First-principles data

F-terminated Si(100)-(2×1) (one F per dimer atom), C atom (in C2H6N; bonded to 3 H and N; one of 2 alike) of reacted Ti(NMe2)4 (split into C6H18FN3Ti (with F from the slab, with no bond to the surface) and C2H6N (on Si)), adsorbed at an areal density of 0.85/nm² by r²SCAN ΔSCF on r²SCAN+rVV10 geometries (remark: not checked against measurements; other products may be lower) -> core-level C 1s binding-energy shift (relative to C bonded to 3 H and N in gaseous Ti(NMe2)4, a mean over 8 such atoms) 0.36 eV, initial-state part of the C 1s shift (relative to C bonded to 3 H and N in gaseous Ti(NMe2)4, a mean over 8 such atoms) 1.72 eV, final-state (screening) part of the C 1s shift (relative to C bonded to 3 H and N in gaseous Ti(NMe2)4, a mean over 8 such atoms) -1.36 eV
monoclinic HfO2, Lu substituting for Hf paired with Si substituting for Hf, charge 0, spin 1/2, about C1 symmetry, nucleus: Hf with 7 O at 2.02 to 2.32 Å, 2.11 Å from the atom with the most spin by HSE06 (remark: a lower, rearranged state exists; the isotropic part lacks core polarization) -> principal ¹⁷⁷Hf hyperfine value (smallest in size) -8.17 MHz, principal ¹⁷⁷Hf hyperfine value (middle in size) -10.0 MHz, principal ¹⁷⁷Hf hyperfine value (largest in size) -10.6 MHz